First-principles data

Task: estimate the DFT (r2SCAN) result for As1 Cs1 O6 W1 (Ima2, #46).
Answer: field gradient Vzz (As) -3.78 ×10²¹ V/m², field gradient's asymmetry (As) 0.31, quadrupole coupling size (As) 28.4 MHz and highest NQR line (As) 14.4 MHz

Q: What does DFT (r2SCAN) give for Bi3 Si1 Zr5 (P6$_3$/mcm, #193)?
A: The field gradient Vzz (Si) is 3.72 ×10²¹ V/m², the field gradient's asymmetry (Si) is 0.00, the field gradient Vzz (Bi) is -19.3 ×10²¹ V/m², the field gradient's asymmetry (Bi) is 0.81, the quadrupole coupling size (Bi) is 197 MHz and the highest NQR line (Bi) is 31.0 MHz.

Q: What does DFT (r2SCAN) give for Ag1 Cu4 Pd3 (I4/mmm, #139)?
A: The field gradient Vzz (Cu) is -0.56 ×10²¹ V/m², the field gradient's asymmetry (Cu) is 0.65, the quadrupole coupling size (Cu) is 2.97 MHz, the highest NQR line (Cu) is 1.58 MHz, the field gradient Vzz (Ag) is -0.05 ×10²¹ V/m² and the field gradient's asymmetry (Ag) is 0.00.

Task: estimate the r2SCAN+rVV10 result for As2 O6 S1 (P2$_1$2$_1$2, #18).
Answer: field gradient Vzz (As) -30.1 ×10²¹ V/m², field gradient's asymmetry (As) 0.47, quadrupole coupling size (As) 227 MHz, highest NQR line (As) 117 MHz, field gradient Vzz (S) -4.89 ×10²¹ V/m² and field gradient's asymmetry (S) 0.64

Q: What does DFT (r2SCAN) give for V1 Zn5 Zr6 (Cmmm, #65)?
A: The field gradient Vzz (V) is 0.68 ×10²¹ V/m², the field gradient's asymmetry (V) is 0.05, the quadrupole coupling size (V) is 0.852 MHz and the highest NQR line (V) is 0.183 MHz.

Q: What does DFT (r2SCAN) give for Ac2 As1 Cl1 H2 (P$\bar{3}$m1, #164)?
A: The field gradient Vzz (H) is -0.30 ×10²¹ V/m², the field gradient's asymmetry (H) is 0.00, the quadrupole coupling size (H) is 0.020 MHz, the highest NQR line (H) is 0.015 MHz, the field gradient Vzz (Cl) is 1.24 ×10²¹ V/m² and the field gradient's asymmetry (Cl) is 0.00.

Task: estimate the DFT (r2SCAN) result for Ca8Pd2Bi (C2/m).
Answer: field gradient Vzz (Pd) -3.33 ×10²¹ V/m², field gradient's asymmetry (Pd) 0.26, quadrupole coupling size (Pd) 53.1 MHz, highest NQR line (Pd) 15.7 MHz, field gradient Vzz (Bi) 31.6 ×10²¹ V/m² and field gradient's asymmetry (Bi) 0.52

Q: What does DFT (r2SCAN) give for Ga1 Ge2 Sc2 (P4/mbm, #127)?
A: The field gradient Vzz (Sc) is 2.48 ×10²¹ V/m², the field gradient's asymmetry (Sc) is 0.30, the quadrupole coupling size (Sc) is 13.2 MHz, the highest NQR line (Sc) is 2.80 MHz, the field gradient Vzz (Ga) is -3.60 ×10²¹ V/m² and the field gradient's asymmetry (Ga) is 0.00.

Task: estimate the r2SCAN+rVV10 result for Br4 C6 Na1 O2 (P2$_1$/c, #14).
Answer: field gradient Vzz (Na) 1.61 ×10²¹ V/m², field gradient's asymmetry (Na) 0.83, quadrupole coupling size (Na) 4.06 MHz, highest NQR line (Na) 2.25 MHz, field gradient Vzz (O) -15.7 ×10²¹ V/m² and field gradient's asymmetry (O) 0.34

Q: What does DFT (r2SCAN) give for F4 Pb1 Rb2 (Pbam, #55)?
A: The field gradient Vzz (Rb) is -3.58 ×10²¹ V/m², the field gradient's asymmetry (Rb) is 0.88, the quadrupole coupling size (Rb) is 11.5 MHz, the highest NQR line (Rb) is 6.47 MHz, the field gradient Vzz (Pb) is 16.6 ×10²¹ V/m² and the field gradient's asymmetry (Pb) is 0.61.

Task: estimate the DFT (r2SCAN) result for Fe17 N3 Tb2 (R$\bar{3}$m, #166).
Answer: field gradient Vzz (N) -1.84 ×10²¹ V/m², field gradient's asymmetry (N) 0.07, quadrupole coupling size (N) 0.911 MHz and highest NQR line (N) 0.699 MHz

Q: What does DFT (r2SCAN) give for LiAgPtCl6 (P-31c)?
A: The field gradient Vzz (Cl) is 27.1 ×10²¹ V/m², the field gradient's asymmetry (Cl) is 0.32, the quadrupole coupling size (Cl) is 53.6 MHz and the highest NQR line (Cl) is 27.3 MHz.